Simulation summary

HSE06 on r2SCAN geometries predicts that an O atom (bonded to 1 In and 2 Ga; 2.48 Å from the defect) at interstitial H (charge -1; as H on metal; nearest metals Ga at 1.6 Å, Ga at 1.8 Å, Ga at 2.6 Å, Zn at 2.7 Å and Zn at 3.4 Å) in reduced-density amorphous InGaZnO4 (ρ = 5.24 g cm⁻³) (remark: such values missed their lab check; a learned potential made the glass; usually not the lowest form at this charge) has a C_Q (e²qQ/h) of ¹⁷O of 5.44 MHz.